Computed values

| compound | case | method | remark | log10 of the permeability in mol/(m s Pa) (dilute gas, 200 °C, median over 5 cells) | log10 of the permeability in mol/(m s Pa) (dilute gas, 400 °C, median over 5 cells) | log10 of the permeability in mol/(m s Pa) (dilute gas, 900 °C, median over 5 cells) |
|---|---|---|---|---|---|---|
| amorphous phase of ZrSiO$_4$ | one H2O molecule | transition-state theory on r2SCAN+rVV10 | not checked against measurements; a learned potential made the glass; for the intact gas, which may also react with the glass; uncertain by an order of magnitude or more; a real film may be far more permeable; in some cells one of the path's saddles is unconfirmed, so the barrier may be too low, or a lower path may be missing | -21.9 | -20.1 | -18.1 |